Formula & Space group & Theory & Cu-site bond length averaged over the 11 nearest neighbours [Å] \\
\hline
monoclinic CuBeN & P21/c, no. 14 & DFT-PBEsol & 2.541 \\